- single V adatom on suspended monolayer 1H (trigonal prismatic) MoS2 with one Mo site occupied by Re, transition state for permeation through the layer: r2SCAN+rVV10 closest V–S distance 2.34 Å, structural deformation energy of the sheet 4.81 eV